Simulation summary

compound  system  theory  remark  d(O–H) [Å]  d(O–Si) [Å]  O–Hf bond length to the adsorbate [Å]
amorphous SiO2 after drying, with 1.4 free OH/nm² and exposed, strained Si centers  surface O atom (bonded to H and Si, and to Hf of the adsorbate; 0.3 Å below the adsorbate-free surface's top heavy atom) beside intact adsorbed HfCl4, at a coverage of 0.69/nm²  r2SCAN+rVV10  one small patch, and a learned potential made the glass; the surface is metastable, as it has a lower form; at best metastable, as a reacted form is lower  0.97  1.68  2.30